At the r²SCAN level, Nb12Ta3Mo [Amm2] shows an average distance between Ta and its 8 nearest neighbours of 2.864 Å.